Simulation summary

When CsCl-type ZnO is calculated with DFT (r2SCAN), the density of states within about 0.2 eV of the Fermi level is 0.043 states/eV per atom.